Computed values

## Cs2PoSe [Pnma]
r2SCAN+rVV10 results
formation energy: -1.11 eV atom⁻¹